DFT results

Formula  Space group  System  Method  Remark  Formation energy [eV]
Nb₄C₂PS  P-6m2, #187  neutral sulfur-on-phosphorus antisite, under +2.4% of biaxial strain in the (0001) plane, 32-atom cell, from the pure elements  DFT-PBEsol  doubtful: it includes the strain energy of another functional's geometry  -0.3
InGa2AlSb4  Pmm2  neutral Ga-on-Sb antisite (next to 2 Al and 2 Ga), under -1.6% of biaxial strain in the (001) plane ({001} on the underlying tetragonal axes), 32-atom cell, from the pure elements  DFT (r2SCAN)  doubtful: it includes the strain energy of another functional's geometry  1.6
AlSb (aluminium antimonide)  Cmc2₁, #36  neutral antimony-on-aluminum antisite, under +1.2% of biaxial strain in the (11-20) plane, 32-atom cell, Al-rich  PET-OMat-S (machine-learned potential)  -  1.7
ordered Al₀.₅In₁.₅S₃  R3, #146  neutral interstitial hydrogen, 30-atom cell, from the pure elements  TPSS  doubtful: it includes the strain energy of another functional's geometry  1.4